Relaxed structures from a DFT study of Mn on B's site at the B core of the 30° Shockley partial in BP (F-43m)

They can include metastable forms and reference structures, such as a clean host or a free molecule. Learned potentials proposed many of the starting structures, and made any amorphous part.

The defect in the dipole's cell (B287MnP288, charge +2, net moment 2 μB), relaxed in r2SCAN:
576
Lattice="17.1489 -15.7539 0.7958 16.2748 15.7539 -0.6512 0 0 12.8304" pbc="T T T"
P 10.004 7.533 -0.245
B 11.876 8.181 -0.157
B 22.995 8.186 -0.194
P 13.769 4.906 -0.1
P 19.334 4.91 -0.076
B 15.622 5.56 -0.079
B 21.172 5.572 -0.119
P 15.606 7.524 -0.095
P 21.154 7.526 -0.132
B 17.459 8.176 -0.09
P 17.466 10.139 -0.072
P 11.893 10.157 -0.144
B 13.765 10.804 -0.082
B 19.316 10.79 -0.089
P 17.543 2.289 -0.005
B 13.816 2.942 -0.044
B 19.379 2.95 -0.028
P 13.814 12.772 -0.025
P 19.34 12.752 -0.039
B 15.685 13.43 0.005
P 10.333 -0.367 0.146
P 15.793 -0.332 0.094
B 12.126 0.313 0.078
B 17.626 0.326 0.08
B 10.367 -2.344 0.242
B 21.483 -2.276 0.227
P 23.42 -5.552 0.366
B 8.578 -5.026 0.377
P 8.579 -3.114 0.373
P 25.3 -2.869 0.407
P 6.719 -5.63 0.469
B 25.292 -4.873 0.453
B 4.904 -2.348 0.57
B 27.24 -2.31 0.674
P 4.955 -0.354 0.701
P 27.505 -0.366 0.842
B 3.172 0.333 0.782
P 32.953 -0.337 0.923
B 31.125 0.34 0.955
P 3.363 2.31 0.953
B 5.264 2.95 1.03
P 5.305 4.92 1.101
B 27.638 3.059 1.187
P 27.636 5 1.239
P 25.788 2.518 1.298
B 7.187 5.548 1.257
B 9.067 8.205 1.326
P 9.143 2.239 1.431
P 10.961 4.898 1.425
B 23.939 5.595 1.378
P 23.927 7.544 1.385
B 11.001 2.927 1.491
B 22.145 2.966 1.518
P 16.558 4.906 1.535
P 22.105 4.925 1.474
B 12.823 5.558 1.483
B 18.404 5.561 1.525
P 12.813 7.528 1.463
P 18.385 7.52 1.51
B 14.675 8.179 1.503
B 20.23 8.173 1.482
P 14.688 10.147 1.523
P 20.23 10.128 1.496
B 16.548 10.799 1.541
P 7.672 -0.542 1.596
P 14.762 2.286 1.585
P 20.317 2.297 1.578
B 16.605 2.943 1.585
P 16.589 12.765 1.596
B 18.445 13.424 1.59
P 14.969 -13.428 1.74
B 16.826 -12.769 1.739
P 13.025 -0.343 1.715
P 18.58 -0.33 1.689
P 24.081 -0.271 1.74
B 9.382 0.29 1.716
B 14.856 0.323 1.687
B 20.418 0.335 1.667
P 16.87 -10.803 1.801
B 18.732 -10.152 1.821
B 13.203 -10.124 1.842
P 18.747 -8.184 1.848
B 15.042 -7.523 1.84
P 15.024 -5.564 1.833
B 16.87 -4.91 1.825
P 11.289 -2.979 1.848
P 16.825 -2.948 1.781
B 13.113 -2.306 1.79
B 18.671 -2.292 1.783
P 13.197 -8.172 1.866
B 20.612 -7.534 1.891
P 20.604 -5.561 1.877
B 11.32 -4.938 1.885
B 22.471 -4.902 1.939
P 22.437 -2.924 1.878
B 24.322 -2.241 1.949
P 24.352 -8.215 2.032
B 9.499 -7.563 1.965
P 9.491 -5.62 1.973
B 7.648 -2.438 1.963
P 26.228 -5.558 2.101
B 5.798 -4.982 2.094
P 5.81 -3.038 2.125
B 28.11 -4.934 2.245
P 28.154 -2.963 2.307
B 6.025 0.295 2.275
Mn 26.113 0.572 2.296
B 30.042 -2.317 2.384
P 2.263 -0.343 2.366
B 0.444 0.334 2.408
P 30.179 -0.334 2.538
B 28.364 0.374 2.592
P 6.213 2.258 2.626
P 28.505 2.364 2.765
B 8.13 2.865 2.942
P 8.132 4.867 2.905
B 26.707 5.615 2.876
B 24.858 3.048 2.975
P 24.858 4.988 2.973
B 10.004 5.544 2.994
P 10.003 7.533 2.963
B 23 8.18 3.01
P 11.96 2.274 3.143
P 23.052 2.324 3.135
P 13.767 4.904 3.107
P 19.337 4.909 3.129
B 15.621 5.559 3.128
B 21.177 5.569 3.087
P 15.606 7.524 3.111
P 21.157 7.525 3.073
B 11.874 8.184 3.051
B 17.46 8.177 3.116
P 17.469 10.141 3.134
P 11.89 10.161 3.069
B 13.762 10.806 3.126
B 19.321 10.793 3.116
P 17.548 2.289 3.2
B 13.812 2.939 3.165
B 19.383 2.948 3.178
P 13.807 12.775 3.19
P 19.357 12.757 3.164
B 15.677 13.431 3.213
P 17.727 -13.436 3.331
P 15.806 -0.332 3.296
P 21.299 -0.322 3.317
B 12.067 0.313 3.306
B 17.639 0.326 3.281
B 23.102 0.354 3.289
B 14.078 -12.754 3.372
B 19.6 -12.776 3.359
P 14.104 -10.791 3.431
P 19.651 -10.81 3.426
B 15.954 -10.145 3.415
P 15.963 -8.181 3.441
B 17.816 -7.531 3.447
P 17.802 -5.566 3.438
B 14.092 -4.918 3.437
P 14.05 -2.957 3.396
P 19.611 -2.951 3.412
B 15.886 -2.296 3.373
B 21.462 -2.283 3.441
P 10.232 -0.374 3.375
B 21.525 -10.168 3.488
P 10.428 -8.197 3.544
P 21.544 -8.193 3.511
B 12.268 -7.535 3.484
P 12.254 -5.58 3.477
B 19.656 -4.915 3.462
B 10.352 -2.33 3.453
B 23.415 -7.545 3.604
P 23.417 -5.558 3.577
B 8.553 -4.962 3.589
P 8.54 -3 3.588
P 25.292 -2.892 3.633
P 6.717 -5.624 3.675
B 25.29 -4.885 3.665
B 4.937 -2.351 3.774
B 27.217 -2.301 3.908
P 5.076 -0.373 3.881
B 3.245 0.323 3.958
P 32.926 -0.337 4.132
P 27.417 -0.347 4.214
B 31.094 0.343 4.179
P 3.376 2.303 4.152
B 5.271 2.941 4.226
P 5.309 4.916 4.304
B 25.726 0.501 4.414
B 27.61 3.032 4.416
P 27.623 4.976 4.458
B 7.189 5.546 4.463
B 9.068 8.204 4.535
P 9.118 2.229 4.647
P 25.782 2.398 4.568
P 10.956 4.893 4.634
B 23.934 5.599 4.605
P 23.926 7.546 4.597
B 10.989 2.918 4.701
B 22.133 2.97 4.74
P 16.559 4.905 4.741
P 22.1 4.928 4.688
B 12.821 5.554 4.69
B 18.404 5.56 4.731
P 12.812 7.526 4.67
P 18.384 7.52 4.716
B 14.675 8.178 4.709
B 20.229 8.172 4.688
P 14.69 10.145 4.728
P 20.227 10.125 4.704
B 16.551 10.799 4.745
P 14.765 2.286 4.789
P 20.307 2.296 4.794
B 16.606 2.943 4.79
P 16.594 12.765 4.797
B 18.451 13.424 4.789
B 16.82 -12.769 4.95
P 13.042 -0.342 4.904
P 18.558 -0.331 4.911
P 24.092 -0.308 4.915
B 14.866 0.323 4.881
B 20.38 0.333 4.9
P 14.959 -13.429 4.959
P 16.866 -10.804 5.011
B 18.728 -10.153 5.03
B 15.037 -7.528 5.05
P 15.02 -5.568 5.042
B 16.866 -4.914 5.034
P 11.292 -2.98 5.048
P 16.82 -2.951 4.991
B 13.116 -2.305 4.992
B 18.663 -2.294 4.994
B 9.276 0.279 4.985
B 13.19 -10.135 5.055
P 13.192 -8.18 5.077
P 18.744 -8.186 5.056
B 20.608 -7.537 5.099
P 20.599 -5.567 5.086
B 11.322 -4.939 5.086
B 22.462 -4.909 5.147
P 22.426 -2.938 5.088
P 24.352 -8.217 5.24
B 9.498 -7.564 5.161
P 9.492 -5.622 5.16
B 24.29 -2.256 5.152
P 26.227 -5.559 5.314
B 5.793 -4.987 5.304
P 5.797 -3.045 5.349
B 7.623 -2.431 5.259
B 28.108 -4.928 5.459
P 28.146 -2.954 5.535
P 2.289 -0.343 5.546
B 5.912 0.313 5.546
B 30.037 -2.311 5.598
B 0.467 0.335 5.591
P 7.613 -0.538 5.662
P 30.159 -0.327 5.774
P 6.189 2.27 5.847
B 28.327 0.387 5.885
P 28.478 2.353 5.993
P 8.127 4.87 6.115
B 26.699 5.614 6.09
B 8.121 2.874 6.153
B 24.867 3.003 6.219
P 24.86 4.959 6.19
B 10.003 5.544 6.202
P 10.005 7.532 6.17
B 22.994 8.186 6.215
P 11.969 2.276 6.346
P 23.06 2.317 6.343
P 13.77 4.905 6.314
P 19.332 4.911 6.338
B 15.623 5.559 6.335
B 21.169 5.574 6.296
P 15.607 7.523 6.318
P 21.153 7.527 6.281
B 11.877 8.182 6.257
B 17.46 8.176 6.323
P 17.467 10.139 6.341
P 11.895 10.157 6.274
B 13.768 10.803 6.331
B 19.316 10.79 6.324
P 17.54 2.289 6.41
B 13.817 2.942 6.37
B 19.374 2.951 6.388
P 13.818 12.77 6.391
P 19.342 12.753 6.373
B 15.69 13.43 6.415
P 17.735 -13.437 6.533
P 15.789 -0.333 6.508
P 21.336 -0.323 6.513
B 12.127 0.313 6.493
B 17.618 0.325 6.495
B 23.16 0.355 6.484
B 14.059 -12.759 6.587
B 19.607 -12.778 6.56
P 14.098 -10.797 6.643
P 19.654 -10.812 6.63
B 15.95 -10.147 6.624
P 15.961 -8.183 6.649
P 17.801 -5.567 6.646
B 14.087 -4.917 6.645
P 14.045 -2.957 6.605
P 19.61 -2.95 6.62
B 15.88 -2.296 6.583
B 21.459 -2.286 6.649
P 10.334 -0.368 6.561
B 21.527 -10.171 6.694
P 21.545 -8.195 6.718
B 12.264 -7.534 6.693
B 17.814 -7.532 6.656
P 12.248 -5.579 6.686
B 19.654 -4.915 6.67
B 10.367 -2.344 6.657
P 10.421 -8.192 6.753
B 23.416 -7.545 6.811
P 23.416 -5.557 6.785
B 8.578 -5.026 6.79
P 8.579 -3.115 6.787
P 25.288 -2.876 6.842
P 6.719 -5.63 6.879
B 25.288 -4.876 6.874
B 4.904 -2.348 6.982
B 27.207 -2.258 7.132
P 4.956 -0.354 7.111
B 3.174 0.333 7.19
P 32.968 -0.337 7.324
B 31.153 0.342 7.367
P 3.365 2.31 7.367
B 5.264 2.95 7.444
P 27.362 -0.284 7.488
P 5.305 4.92 7.516
B 27.597 3.034 7.64
P 27.621 4.975 7.669
B 7.188 5.548 7.672
B 9.069 8.205 7.741
P 9.143 2.238 7.846
P 25.766 2.404 7.831
P 10.962 4.897 7.84
B 23.924 5.624 7.797
P 23.92 7.559 7.798
B 11.002 2.926 7.906
B 22.129 2.974 7.941
P 16.558 4.906 7.95
P 22.098 4.933 7.891
B 12.824 5.556 7.897
B 18.402 5.562 7.94
P 12.815 7.526 7.876
P 18.384 7.521 7.925
B 14.677 8.178 7.917
B 20.229 8.175 7.896
P 14.692 10.145 7.936
P 20.229 10.129 7.91
P 7.672 -0.542 8.009
P 14.761 2.286 8.001
P 20.307 2.298 7.997
B 16.604 2.944 8
B 16.551 10.799 7.954
P 16.595 12.764 8.008
B 18.449 13.424 8.003
P 13.025 -0.342 8.131
P 18.563 -0.33 8.109
P 24.065 -0.28 8.125
B 9.382 0.29 8.131
B 14.855 0.324 8.104
B 20.387 0.334 8.092
P 14.975 -13.43 8.159
B 16.829 -12.768 8.153
P 16.871 -10.804 8.216
B 18.731 -10.153 8.236
P 15.021 -5.568 8.249
B 16.865 -4.913 8.241
P 16.821 -2.951 8.198
B 13.113 -2.305 8.206
B 18.663 -2.294 8.201
B 13.188 -10.134 8.264
P 13.192 -8.18 8.284
P 18.746 -8.186 8.263
B 15.037 -7.527 8.257
B 20.609 -7.537 8.306
P 20.6 -5.566 8.293
B 11.32 -4.936 8.3
P 11.289 -2.978 8.263
P 22.426 -2.934 8.295
P 24.353 -8.215 8.448
B 9.496 -7.558 8.382
P 9.49 -5.617 8.388
B 22.461 -4.906 8.354
B 7.647 -2.438 8.377
B 24.28 -2.238 8.355
B 25.76 0.54 8.391
P 26.233 -5.559 8.515
B 5.797 -4.982 8.506
P 5.809 -3.037 8.538
B 28.116 -4.929 8.659
P 28.159 -2.957 8.719
B 6.023 0.295 8.689
B 30.06 -2.316 8.794
P 2.272 -0.343 8.776
B 0.46 0.335 8.815
P 30.255 -0.336 8.949
B 28.478 0.343 9.012
P 6.213 2.258 9.041
P 28.522 2.337 9.175
P 8.132 4.867 9.32
B 26.699 5.625 9.292
B 8.13 2.865 9.357
B 24.837 3.125 9.389
P 24.84 5.026 9.386
B 10.005 5.544 9.409
P 10.005 7.532 9.377
B 22.996 8.19 9.426
P 23.055 2.337 9.543
P 13.767 4.905 9.523
P 19.334 4.912 9.546
B 15.621 5.559 9.544
B 21.172 5.575 9.503
P 15.607 7.524 9.527
P 21.154 7.53 9.489
B 11.878 8.18 9.464
B 17.46 8.177 9.532
P 17.469 10.141 9.549
P 11.897 10.153 9.476
B 13.769 10.801 9.54
B 19.322 10.793 9.532
P 11.96 2.275 9.559
P 17.545 2.29 9.618
B 13.812 2.94 9.58
B 19.379 2.951 9.595
P 13.82 12.768 9.596
P 19.357 12.758 9.58
B 15.689 13.429 9.626
P 17.734 -13.436 9.744
P 15.806 -0.332 9.716
P 21.305 -0.317 9.723
B 12.067 0.313 9.722
B 17.637 0.327 9.702
B 23.094 0.359 9.672
B 14.08 -12.755 9.787
B 19.604 -12.774 9.773
P 14.107 -10.794 9.845
P 19.653 -10.809 9.84
B 15.955 -10.143 9.83
P 14.051 -2.956 9.812
P 19.612 -2.949 9.828
B 15.885 -2.295 9.79
P 10.232 -0.374 9.791
B 21.526 -10.166 9.903
P 15.964 -8.181 9.856
P 21.546 -8.191 9.926
B 12.268 -7.531 9.899
B 17.817 -7.529 9.862
P 12.254 -5.578 9.892
P 17.802 -5.566 9.854
B 14.092 -4.916 9.852
B 19.656 -4.913 9.877
B 10.352 -2.329 9.869
B 21.459 -2.28 9.854
P 10.428 -8.192 9.96
B 23.417 -7.541 10.018
P 23.421 -5.553 9.989
B 8.552 -4.958 10.004
P 8.539 -2.998 10.003
P 25.308 -2.879 10.03
P 6.715 -5.618 10.091
B 25.296 -4.876 10.073
B 4.937 -2.352 10.19
B 27.241 -2.274 10.312
P 5.075 -0.373 10.298
B 25.811 0.534 10.294
B 3.244 0.323 10.375
P 27.498 -0.302 10.546
P 32.963 -0.338 10.547
B 31.157 0.34 10.579
P 3.376 2.303 10.568
B 5.271 2.942 10.642
P 5.31 4.917 10.719
B 27.623 3.039 10.803
P 25.803 2.398 10.869
P 27.631 4.978 10.861
B 7.19 5.546 10.878
B 9.069 8.206 10.949
P 10.956 4.893 11.05
B 23.925 5.626 11.012
P 23.921 7.562 11.016
P 9.117 2.229 11.062
B 10.989 2.918 11.116
B 22.133 2.975 11.145
P 22.099 4.934 11.101
B 12.821 5.554 11.106
B 18.403 5.561 11.148
P 12.812 7.525 11.085
P 18.384 7.52 11.133
B 14.676 8.177 11.126
B 20.228 8.173 11.105
P 14.69 10.145 11.144
P 20.227 10.126 11.122
P 24.201 -0.268 11.211
P 14.764 2.287 11.206
P 20.311 2.299 11.208
B 16.606 2.944 11.207
P 16.558 4.906 11.158
B 16.551 10.799 11.162
P 16.594 12.764 11.215
B 18.452 13.424 11.208
P 13.042 -0.341 11.32
P 18.571 -0.329 11.33
B 14.866 0.324 11.299
B 20.399 0.337 11.312
P 14.978 -13.429 11.364
B 16.83 -12.765 11.363
P 16.872 -10.801 11.424
B 18.732 -10.149 11.445
B 16.868 -4.911 11.449
P 16.824 -2.949 11.408
B 13.116 -2.304 11.408
B 18.668 -2.292 11.41
B 9.275 0.279 11.4
B 13.195 -10.129 11.464
P 13.196 -8.176 11.49
P 18.748 -8.182 11.471
B 15.04 -7.524 11.464
B 20.612 -7.532 11.514
P 15.023 -5.565 11.457
P 20.606 -5.56 11.499
B 11.322 -4.936 11.501
P 11.292 -2.978 11.463
P 22.446 -2.922 11.494
B 24.315 -2.226 11.539
B 9.497 -7.557 11.575
P 9.492 -5.617 11.575
B 22.471 -4.897 11.558
P 24.353 -8.215 11.654
P 26.231 -5.556 11.721
B 5.792 -4.986 11.723
B 7.622 -2.43 11.676
P 5.796 -3.045 11.767
B 28.117 -4.939 11.863
P 28.166 -2.972 11.91
B 30.055 -2.315 12
P 2.291 -0.344 11.971
B 0.469 0.334 12.016
B 5.911 0.312 11.964
P 7.612 -0.538 12.079
P 30.219 -0.332 12.152
B 28.406 0.371 12.171
P 6.188 2.271 12.263
P 28.501 2.349 12.368
B 24.882 3 12.531
P 8.127 4.871 12.53
B 26.708 5.62 12.489
B 8.12 2.874 12.569
P 24.868 4.968 12.574
B 10.003 5.545 12.618
P 23.078 2.324 12.737
P 11.969 2.276 12.762
P 17.737 -13.436 12.95
P 21.394 -0.314 12.915
B 23.261 0.376 12.851
B 14.071 -12.756 12.99
B 19.608 -12.777 12.977
P 14.106 -10.792 13.049
P 19.655 -10.811 13.046
B 15.956 -10.143 13.037
P 14.046 -2.955 13.02
P 19.624 -2.942 13.034
B 15.882 -2.295 12.998
B 21.528 -10.17 13.109
P 15.965 -8.179 13.063
P 21.547 -8.192 13.132
B 12.267 -7.531 13.105
B 17.819 -7.527 13.07
P 12.25 -5.576 13.1
P 17.807 -5.562 13.061
B 14.089 -4.915 13.06
B 19.663 -4.908 13.084
P 10.424 -8.186 13.163
B 23.418 -7.542 13.226
